Simulation summary

Task: estimate the HSEsol result for PbBi2MgTi2O9 (P3c1).
Answer: mean atomic volume 12.2 Å³ per atom

Q: What does r2SCAN, from the elastic constants give for Ge1 O5 Ta1 Tl1 (Pna2$_1$)?
A: The polycrystalline longitudinal sound velocity is 4.28 km/s, the transverse elastic wave velocity v$_t$ of the polycrystalline material is 2.52 km/s and the elastic Debye temperature is 331 K.

Q: What does hybrid DFT (HSE06) give for Sr3WO6 (P21/c)?
A: The computed minimum direct band gap is 4.74 eV and the computed band gap with SOC is 4.50 eV.

Task: estimate the DFT (r2SCAN) result for the (230) surface of Cd4OS3 (Pmn21).
Answer: surface energy 0.48 J/m2

Q: What does phonons at Γ and the response to a field (r2SCAN) give for Co3RhSn3Ge3Te6 (R3)?
A: The relative permittivity ε$_r$ (static, AMSET input) is 30.3 and the effective PO phonon energy ħω_PO is 24 meV.

Q: What does hybrid DFT (HSE06) give for Ge2 O5 Sr1 (Pbam)?
A: The computed VBM–CBM gap is 4.17 eV.

Task: estimate the Boltzmann equation in r2SCAN+U, with Ra's mass set to 39 result for RaNiO3 (P63/mmc) (temperature: 300, mass of: Ra, mass: 39.0).
Answer: relative coherence contribution to the lattice thermal conductivity at 300 K (BTE, r2SCAN+U, mass of one element modified) 2.55 %, four-phonon scattering fraction for heat-carrying phonons at 300 K (BTE, r2SCAN+U, one element's mass changed) 14.0 %, κ-weighted median phonon MFP at 300 K with mass substitution on one element (Boltzmann transport, r2SCAN with Hubbard U) 23.3 nm, lattice thermal conductivity along the a axis at 300 K from the Boltzmann transport equation using r²SCAN+U, with the mass of one element altered 5.82 W/m·K, lattice thermal conductivity along the b axis at 300 K (BTE, r2SCAN+U) with the atomic mass of one element modified 5.82 W/m·K and κ$_L$ along c at 300 K (r2SCAN+U BTE, modified mass for one element) 39.99 W/m·K

Q: What does DFT (r2SCAN) give for Ba3 Se8 V2 (I-43d)?
A: The rigidity modulus is 11 GPa and the E is 27 GPa.

Task: estimate the r2SCAN+rVV10 result for Mo1 N2 Zn1 (P6$_3$mc).
Answer: rigidity modulus 125 GPa and E 323 GPa

Task: estimate the DFT (r2SCAN) result for Ir2 Ni2 Rh1(100) (Cmcm).
Answer: surface energy 2.40 J/m2

Task: estimate the HSE06 with spin-orbit coupling where it matters, at 300 K result for Pt1 S1 Si1 (P2$_1$3).
Answer: conduction-band DOS effective mass from HSE06 6.17 m0

Task: estimate the hybrid DFT (HSE06) result for Nb3 O6 Sc1 (P6$_3$/mcm).
Answer: net magnetization 0.00 μB per atom

Q: What does r2SCAN+rVV10 give for neodymium indium oxide (NdInO$_3$) (P6$_3$cm)?
A: The rigidity modulus is 58 GPa and the E is 155 GPa.

Q: What does DFT (r2SCAN) give for the (10-10) surface of PaB12 (P63/mmc)?
A: The surface energy is 2.39 J/m2.

Q: What does r2SCAN+DMFT at 600 K with no U on the anions and a fixed double counting give for Co4 Hf4 Sb3 Sn1 (P-43m) (double counting: fixed, bands: r2scan, kelvin: 600, wavelength: 5000)?
A: The paramagnetic gap from the DMFT optics calculation is 0.0 eV, the DMFT reflectance at 5000 nm is 84 %, the absorption coefficient at a wavelength of 5000 nm from dynamical mean-field theory is 19.8 per μm, the DMFT optical spectral weight below 0.5 eV relative to band theory is 85 %, the share of incident solar energy absorbed by a flat surface in DMFT is 58 % and the daylight transmittance of a 10 nm film of the metal from dynamical mean-field theory is 21 %.

Q: What does r2SCAN+rVV10 give for chalcopyrite BeCN$_2$(110)?
A: The IP is 6.39 eV.

Task: estimate the DFT (r2SCAN) result for S1 Zr2(10-11) (P6$_3$/mmc).
Answer: surface energy 1.80 J/m2

Q: What does Boltzmann equation in PET-MAD, on a structure that the potential relaxed and DFT didn't give for strontium orthogermanate (Sr$_2$GeO$_4$) (P2$_1$/c) (temperature: 300)?
A: The fractional contribution of the wave-like channel to κ$_{ph}$ at T = 300 K from the BTE using a machine-learning potential (MLP) is 23.36 %, the 4ph share of the total scattering rate of heat-carrying phonons at 300 K (phonon BTE with an ML potential) is 8.2 %, the mean free path above which phonons carry half of the heat at 300 K (Boltzmann transport, machine-learned potential) is 11.8 nm, the lattice thermal conductivity along the a axis at 300 K from the Boltzmann transport equation with a machine learning interatomic potential is 1.89 W/m·K, the MLIP-based phonon thermal conductivity in the b direction at 300 K from Boltzmann transport theory is 2.56 W/m·K and the lattice thermal conductivity along [001] at 300 K obtained by solving the BTE with MLIP force constants is 1.58 W/m·K.

Q: What does r2SCAN+rVV10 give for SrSe3 (P-421m)?
A: The K$_0$ is 41 GPa.

Q: What does r2SCAN+U give for Ca1 Mo2 O4 (Pnma)?
A: The K$_0$ is 167 GPa.

Q: What does r2SCAN+rVV10 give for Ir4 Li3 Mo2 Os2 Ta1 (P-3m1)?
A: The K$_0$ is 260 GPa.

Q: What does r2SCAN+U give for O8 Sn1 W2 (C2/c)?
A: The rigidity modulus is 51 GPa and the E is 127 GPa.

Task: estimate the DFT (r2SCAN) result for Cu1 S2 Zn1 (I-42d).
Answer: rigidity modulus 19 GPa and E 54 GPa

When CdAl2S4 (tetragonal, I-4) is measured, the band gap is 4.2 eV (approximate).
Task: estimate the hybrid DFT (HSE06) result for spinel cadmium aluminum sulfide.
Answer: computed VBM–CBM gap 3.55 eV

Task: estimate the phonons at Γ and the response to a field (r2SCAN) result for WFeGe (F-43m) (temperature: 900, bands: hse06, carriers: holes, doping: 19).
Answer: relative permittivity ε$_r$ (static, AMSET input) 44.7 and effective PO phonon energy ħω_PO 47 meV

Task: estimate the DFT (r2SCAN) result for Li2GeO3 (C2/m).
Answer: net magnetization 0.00 μB per atom

Q: What does DFT (r2SCAN) give for La2 O4 Sr1 (I-42d) (remark: without LO-TO splitting)?
A: The ω$_{max}$(Γ) is 480 1/cm.

Q: What does DFT (r2SCAN) give for Ge1 La2 S1(100) (I4$_1$/amd)?
A: The surface energy is 0.66 J/m2.

Q: What does r2SCAN+rVV10 give for the (310) surface of perovskite-type YRh3B (Pm-3m)?
A: The work function φ is 4.19 eV.

Q: What does r2SCAN+rVV10 give for Sb2Te (P-3m1)?
A: The mean atomic volume is 31.4 Å³ per atom.

Task: estimate the r2SCAN+DMFT at 600 K with no U on the anions and a fixed double counting, paramagnetic, from the conductivity under 0.5 eV result for Mn4FeAs4 (I4/m) (double counting: fixed, bands: r2scan, kelvin: 600, wavelength: 5000).
Answer: effective plasma frequency ω$_p$ from the DMFT optical spectral weight below 0.5 eV 3.28 eV

Task: estimate the DFT (r2SCAN) result for Cd1 Cu2 Ge1 S2 Se2 (C2).
Answer: rigidity modulus 27 GPa and E 72 GPa